Crystal & Space group & System & Functional & Remark & E − E(Cmm2 ordering) [meV atom⁻¹] \\
\hline
Ga2In2P3As & I-4m2 & - & GFN1-xTB (tight binding) & - & 11.34 \\
MoV2O8 & P1 & P1 configuration & r2SCAN meta-GGA & doubtful: a label or description may not fit the structure that was computed & -11.77 \\